DFT results

Q: What does r²SCAN+SOC give for Au substituting for Pt (next to 3 Al and 5 Ru) in Ru3Pt4NiAl4 (space group Cm) (1 in 12)?
A: The density of states within about 0.4 eV of the Fermi energy is 0.675 states/eV per atom.

Q: What does DFT (PBEsol) give for In substituting for Ge in Hf3Zr2Ge3 (space group P63/mcm) (1 in every 12 substituted)?
A: The density of states within about 0.4 eV of the Fermi energy is 0.512 states/eV per atom.

Task: estimate the DFT (PBEsol) result for Ga5As4Sb (space group I-4).
Answer: calculated bandgap 0.29 eV

Task: estimate the DFT (PBEsol) result for MoCo2Al(110) (space group P4/mmm) (5.7 Å slab).
Answer: density of states within about 0.2 eV of the Fermi energy 1.013 states/eV per atom

Task: estimate the r2SCAN meta-GGA result for a neutral Cd vacancy defect (site 2 of 3) in Cd3Zn5S4Se4 (space group P3m1) (supercell of 48 atoms).
Answer: average outward relaxation of the first-neighbor shell around the defect -0.265 Å and largest host-atom relaxation distance 0.329 Å

Task: estimate the rVV10 result for a sheet of 1T''-VTe2 (2L) (remark: doubtful).
Answer: total magnetic moment per atom 0.02 μB per atom

Task: estimate the r2SCAN meta-GGA result for Bi substituting for Ge in chalcopyrite ZnGeP2 (1 in every 16 substituted).
Answer: a-axis lattice constant 5.470 Å, c lattice constant 10.80 Å, average distance from the dopant site to its 4 nearest neighbors 2.639 Å and ΔV_atom/V_atom 1.537 %

Q: What does r2SCAN meta-GGA give for a neutral O vacancy defect in calcite-type TiBO3 (40-atom supercell, referenced to the pure elements) (remark: doubtful: the cells may be in different spin or electronic states, so their differences needn't come from the stated change)?
A: The E_f is 5.81 eV.

Task: estimate the PET-OMAD-S (machine-learned potential) result for a neutral Al vacancy defect (next to 8 Al, 1 Nb and 3 Ti) in TiNbAl6 (space group C2/m) (24-atom supercell, referenced to the pure elements).
Answer: E_f 2.35 eV

Q: What does HSE06 hybrid DFT give for L21 HfNi2Sn?
A: The density of states within about 0.2 eV of the Fermi energy is 0.313 states/eV per atom and the average band velocity magnitude at E_F is 5.746 10⁵ m/s.

Task: estimate the HSE06 hybrid DFT result for a neutral Hf vacancy defect in HfZrAsP (space group P-3m1) (32-atom supercell, referenced to the pure elements) (remark: doubtful: it includes the strain energy of another functional's geometry).
Answer: E_f 3.64 eV

Q: What does DFT (PBEsol) give for AuAgGe4P4 (space group P2/c)?
A: The E_f is 0.12 eV atom⁻¹.

Task: estimate the AM05 result for Mo4Pd5Pt3 (space group C2).
Answer: density of states within about 0.4 eV of the Fermi energy 0.649 states/eV per atom

Q: What does optPBE-vdW give for Mn2Ga2Sn(0001) (space group P-3m1) (14.9 Å slab)?
A: The surface energy γ is 1.39 J m-2.

Q: What does r2SCAN meta-GGA give for Mg substituting for Al in gamma-TiAl (space group P4/mmm) (dopant: Mg, 25%)?
A: The a-axis lattice constant is 2.857 Å, the c lattice constant is 4.083 Å, the average distance from the dopant site to its 12 nearest neighbors is 2.867 Å and the ΔV_atom/V_atom is 3.785 %.

Q: What does HSE06 hybrid DFT give for Au3Cu2 (space group I4/mmm) (remark: doubtful)?
A: The density of states within about 0.4 eV of the Fermi energy is 0.209 states/eV per atom.